DFT results

amorphous 5:1:3 indium-gallium-zinc oxide, In atom (bonded to 5 O at 2.06 to 2.22 Å), defect-free, melt-quenched sample 4 | DFT (r2SCAN) (remark: such values missed their lab check, which had only other elements; a learned potential made the glass; the sign means little, as η is near 1) | ¹¹⁵In NMR quadrupolar coupling parameter C_Q 269 MHz | EFG tensor asymmetry 0.98
Ge-substituted GaN (P63mc, N-site dopant fraction 2.08%, dopant density 9.2×10²⁰ cm⁻³), periodic dopants in charge state q = 0, undoped lattice parameters from r2SCAN, w/o SOC | TASK on r2SCAN geometries (remark: not checked against measurements) | change in CBM energy due to doping, with the host atom cores as reference 0.085 eV | spectral weight PKm(k) of the conduction band edge state 95 % | atom-projected weight of Ge at the conduction band edge EC 0.8 % | conduction band edge spin splitting (minority minus majority) 0.012 eV
pristine am-InGaZnO₄ surface, Si atom (bonded to 2 H and N, and to O of the surface) of intact adsorbed SiH3(NiPr2), surface coverage 0.86 nm⁻² | r2SCAN+rVV10 (remark: one small patch, and a learned potential made the glass; partly dissociated, with a bond stretched by over 18%; at best metastable, as a reacted form is lower; a bond of the surface opens) | Si–H bond length 1.48 Å | Si–N bond length 1.95 Å | Si–O bond length to the surface 1.67 Å | height relative to the topmost heavy atom of the surface before adsorption 0.5 Å
aqueous conversion of [MoCl(OH)4(H2O)]⁻ (distorted octahedral, triplet) to [MoCl(OH)4]⁻ (trigonal bipyramidal, triplet), water in the balanced reaction taken as liquid | LC-ωPBE-D3(BJ)/SMD//B3LYP-D4 with no outer waters (remark: not checked against measurements) | ΔG⦵ at 25 °C -13.7 kJ/mol
gas-phase dissociative ionization e⁻ + SnMeF → SnF + CH3⁺ + 2 e⁻ | B2GP-PLYP-D3(BJ)//ωB97X-D3(BJ) (remark: not checked against measurements) | thermochemical reaction threshold ΔE(0 K) 12.15 eV
interstitial Cl inside the layer of free-standing monolayer BiOCl | rev-vdW-DF2 (remark: the same atoms are lower as another defect; not checked against measurements) | neutral-state formation energy with gaseous Cl₂ as the reference phase 4.63 eV
Se-substitutional Sn in freestanding ML InSe | rev-vdW-DF2 (remark: not checked against measurements) | formation energy when neutral (from α-Sn and solid Se) 2.41 eV
an isolated pair of neutral Al and Kr atoms, lowest electronic state found, spin-unrestricted | scalar-relativistic LDA (remark: unlike r2SCAN's) | 2M_S at R = 0.5 Å 1
bcc molybdenum (110) junction with a 11-atomic-plane Ta-terminated rock-salt TaN(111) liner, layers given from bottom to top, coincidence supercell of 6:5:6 surface cells, strain ≤ 0.9%, close-packed directions rotated by 19° then 19° from one crystal to the next | LAK + Landauer transport (remark: the same calculation in r2SCAN missed its lab check on sharp joins of pure metals; an idealized interface) | RA product 2.82 fΩ m² | 1 − T̄ (T̄ = mean electron transmission probability) 75.8 % | ballistic Landauer conductance per unit area 0.2689 ×10¹⁵ S/m²
m-hafnium oxide, S_{O} defect, charge +1, spin 1/2, on the O site with 3 Hf at a mean 2.08 Å, about C1 symmetry, nucleus: Hf with 6 O at 2.05 to 2.25 Å and 1 S at 2.43 Å, 2.43 Å from the atom with the most spin | hybrid DFT (HSE06) (remark: this charge is never the stable one) | net spin within the atom's Voronoi cell 0.011 electrons | p-projected spin magnetization within the atom's PAW sphere 0.001 electrons | d-projected spin magnetization within the atom's PAW sphere 0.007 electrons
clean Mo(110) surface, W atom (in F5W; bonded to 5 F, and to 2 Mo of the surface) of the adsorbed product of the step WF6 → WF5* + F*, surface coverage 0.89 nm⁻² | r2SCAN+rVV10 (remark: the product may have lower forms) | W-F bond length (min) 1.91 Å | longest W–F bond 1.98 Å | d_min(W_ads–Mo_surf) 2.64 Å | distance from W to the farthest surface Mo atom bonded to it 2.65 Å | height relative to the topmost heavy atom of the surface before adsorption 2.1 Å
single rhodium atom on the (0001) face of titanium | r2SCAN+rVV10 (remark: this method missed its lab check on metal adatoms) | E_ads (vs. isolated atom, negative = bound) -6.310 eV
CHC* dissociation into CH* and C* on the Al-terminated Al₃Ta(110) surface | RPBE//rev-vdW-DF2 (remark: the saddle has no imaginary mode on a rigid slab) | ETS − EIS, with the adsorbed reactant as initial state 1.28 eV
gaseous Ir(NH2NH)F5 | ωB97M-V//ωB97X-D3(BJ) (remark: spin-contaminated; strong spin-orbit coupling is left out) | energy of the quartet relative to the doublet 40.8 kJ/mol
polar orthorhombic (Pca21) HfO2 with N on 6.25% of the anion sites and compensating vacancies on 3.12% of the O sites, stress-free, Hf32O58N4 cell | DFT (r2SCAN) (remark: not checked against measurements) | theoretical band-gap energy (counting any defect levels) 3.88 eV
otherwise hydrogen-terminated Si(001) 2x1 surface with rebonded SB-type steps, reaction Si2H6(g) → SiH3* + SiH3* (dissociative adsorption; SiH3 goes to the Si atom and SiH3 to the Ge atom) at two neighbouring rebonded atoms at a step's foot (bare Si and bare Ge), 4.73 nm² slab cell | HSE06-D3(BJ)//r2SCAN+rVV10 (remark: r2SCAN+rVV10 missed its lab check on barriers) | ΔE‡ (from the adsorbed state) 0.36 eV | ETS relative to separated reactants -0.36 eV | reverse activation energy 2.39 eV